## zinc-blende cadmium sulphide, (110) facet, 14.4 Å thick
WC results
ionization potential: 6.03 eV
observed: CdS (phase not stated): ionisation energy = 6.7 eV (single crystal, (110) face, 1x1 surface)